Simulation summary

B2 IrAl in Pm-3m, -0.75% biaxial strain in the (111) plane by r2SCAN -> volume 13 Å³/atom
Ni3Te4 in R-3m, under 10 GPa pressure by HSE06 -> calculated band gap 0.0 eV
CaGe4O9 in C2 by MACE-MPA-0 (machine-learned potential) -> shear modulus (Hill average) 49.00 GPa, Young's modulus (Hill average) 128.3 GPa, Poisson's ratio (Hill average) 0.309, longitudinal speed of sound in a polycrystal 6.292 km/s, transverse speed of sound in a polycrystal 3.310 km/s, elastic Debye temperature 473.7 K
C4H10N2O4 in P212121, (001) plane strained biaxially by -0.5% by r²SCAN+D3(BJ)-ATM -> hole mass (harmonic mean over directions) 4.160 m_e, energy relative to the unstrained cell 0.055 meV/atom, mean in-plane stress, positive in tension -0.222 GPa
Sc2Hg3Sb4 in P-43m, [110] axis strained uniaxially by +3.6% by PET-MAD-S 1.6 (machine-learned potential) -> volume 33 Å³/atom
CaTlO6I in P312 by rSCAN -> formation energy -1.3 eV/atom
CdZnTe2 in R3m, -3% biaxial strain in the (0001) plane by WC -> calculated band gap 0.7 eV
Ni3Cu5 in P4mm by PET-OMat-S (machine-learned potential) -> elastic constant C44 98.17 GPa, Poisson's ratio (Hill average) 0.324, longitudinal speed of sound in a polycrystal 5.286 km/s, transverse speed of sound in a polycrystal 2.696 km/s, elastic Debye temperature 400.4 K
Nb2Sn3SSe9 in P3m1 by r2SCAN -> calculated band gap 0.0 eV
TiRu6Si5 in Cmmm by PBEsol -> elastic Debye temperature 523.1 K
MnFeCo2Pt4 in Pmm2 by PBEsol -> formation energy -0.2 eV/atom
Pr2CuN3 in Immm by r2SCAN -> formation energy -1.1 eV/atom
Na2FeH4 in I4/mmm by PET-OMat-S (machine-learned potential) -> volume 10 Å³/atom
KNiO6I in P312, [0001] axis strained uniaxially by +1.2% by vdW-DF-C09 -> volume 15 Å³/atom
TlSbSe2 in R-3m by PET-OMat-S (machine-learned potential) -> bulk modulus 36 GPa
Nb3Si2 in P4/mbm by SG4 -> elastic constant C33 307.3 GPa, elastic constant C44 142.5 GPa, Poisson's ratio (Hill average) 0.253, longitudinal speed of sound in a polycrystal 7.206 km/s, transverse speed of sound in a polycrystal 4.141 km/s, elastic Debye temperature 548.4 K